VBa4N4 [P-1, #2] | r2SCAN+rVV10 | magnetization M: 0.00 Bohr magnetons per atom
Ta2YN4 [Cmcm, #63] | r²SCAN | G: 165 GPa | Young's modulus: 410 GPa
minrecordite (CaZnC2O6) | rev-vdW-DF2 | crystallographic density D_x: 3.47 g/cm³ | E_compound − E_competing phases: 2 meV per atom [experimental value: density = 3.445 g/cm³ (minrecordite, calculated from measured cell, X-ray density)]
W2Y2O7 [R3m, #160], (11-20) face | r²SCAN | surface energy σ: 1.39 J m⁻²
CdAsP [Pna21] | r²SCAN | bulk modulus B_0: 55 GPa
ZnHf2C [Cmcm, #63] | r²SCAN | crystallographic density D_x: 11.54 g/cm³ | E_compound − E_competing phases: 16 meV per atom | D(E_F): 0.36 per eV per atom
stannite CdCu2SiTe4 [I-42m, #121], wavelength: 248 | HSE06 with independent particles, at long wavelengths | n(0) (HSE06, IPA): 2.94 | static birefringence Δn (HSE06, IPA): 0.072
Fe5Ir4 [I4/mmm] | r2SCAN, from the optical spectrum | Drude plasma frequency: 2.51 eV
Bi3La3O11 [Pn-3, #201] | r²SCAN | ΔH_f: -2.20 eV/atom
Hf2Se [Pnnm, #58] | r2SCAN+rVV10 | ΔH_f: -0.89 eV/atom
In4Se3S2 [C2/m], element: In | a learned potential, harmonic, on a structure that the potential relaxed and DFT didn't | frequency of the softest zone-centre optic mode with a machine-learning interatomic potential (negative when imaginary): 57 1/cm | maximum phonon frequency at Γ from a machine-learned interatomic potential (no NAC): 259 1/cm | lowest vibrational wavenumber among modes that double the unit cell (machine-learned force field, negative when imaginary): 26 1/cm | MLIP minimum phonon frequency ω_min (negative if imaginary, otherwise 0): 0 1/cm | phonon ω_max (MLIP): 263 1/cm | ⟨ω_ph⟩ (ML potential): 133 1/cm
Cd2Zr4O [C2/m, #12] | r²SCAN | relative spread of the superconducting gap over the Fermi surface (r2SCAN, with any SOC correction): 82 % | intrinsic London penetration depth from r²SCAN, with any correction for spin-orbit coupling: 90 nm | r2SCAN superconducting coherence length in the clean limit, including any spin-orbit correction: 90 nm | λ⟨ω²⟩ (r2SCAN, with any SOC correction): 185 meV² | r2SCAN logarithmically averaged phonon energy ħω_log, with the spin-orbit coupling correction if any: 13.7 meV | depairing current density J_d of the defect-free crystal: 13.9 MA/cm²
spinel Al2CdO4 | a model fitted to full electron-phonon transport (PBEsol, on bands fitted to HSE06's) | maximum n-type power factor (direction-averaged, from a model fitted to full matrix elements): 6.3 μW/(cm K²)
In7Cs2Sb [P-4m2, #115], (1 1 1) face | r2SCAN+rVV10 | surface energy σ: 0.56 J m⁻²
LaBa3O4 [C2/m, #12], (1 0 0) face | r2SCAN+rVV10 | surface energy σ: 0.57 J m⁻²
CrGeSe3 [R-3, #148] | r2SCAN+rVV10 | calculated energy band gap: 1.15 eV
Pb3ZnLa5 [P63/mcm, #193], (11-22) face | r²SCAN | surface energy σ: 0.82 J m⁻²
FeSO4 [Pnma] | r2SCAN+U | MFP above which phonons contribute half of κ_L at 300 K from the Boltzmann transport equation with r²SCAN+U: 10.8 nm | relative weight of four-phonon processes in the scattering of heat-conducting phonons at 300 K (r2SCAN+U Boltzmann transport): 13.8 %
CoP2O6 [C2/c, #15] | r2SCAN+U | MFP above which phonons contribute half of κ_L at 300 K from the Boltzmann transport equation with r²SCAN+U: 5.8 nm | relative weight of four-phonon processes in the scattering of heat-conducting phonons at 300 K (r2SCAN+U Boltzmann transport): 32.1 %
Bi2Pd3Cs2 [C2/m, #12] | r2SCAN+rVV10, from the Fermi surface | direction-averaged plasma frequency: 2.95 eV
MAX-phase GaNb2C | r²SCAN | phonon-limited resistivity along the most conductive direction at 300 K: 18.63 μΩ cm
InCuMg4 [I422, #97] | r²SCAN | calculated energy band gap: 0.00 eV
CdBa2S3 [Pnma, #62] | r2SCAN+rVV10 | ΔH_f: -1.93 eV/atom
MgRb4F6 [R-3c, #167] | r2SCAN+rVV10 | magnetization M: 0.00 Bohr magnetons per atom
Nb3AsTe3 [P63/m, #176] | r²SCAN | G: 48 GPa | Young's modulus: 117 GPa
ScAu [Pm-3m], (110) surface | r²SCAN | surface energy σ: 1.22 J m⁻²
MnLiCs2O4 [Cmc21, #36] | r2SCAN+U | crystallographic density D_x: 4.39 g/cm³ | E_compound − E_competing phases: -2 meV per atom
Mo2ScO6 [P42/mnm, #136], (1 0 1) face | r²SCAN | E_vac − E_F: 5.26 eV
LiAlTiO4 [Imma], (103) surface | r²SCAN (remark: may be polar) | surface energy σ: 1.47 J m⁻²
Cd4O3Se [I-42m, #121] | r²SCAN | atomic volume: 18.6 Å^3/atom
smirnite (Bi2O5Te) | PBE0 | magnetization M: 0.00 Bohr magnetons per atom
Li2NiSiO4 [Pmn21] | r2SCAN+U | ΔH_f: -2.38 eV/atom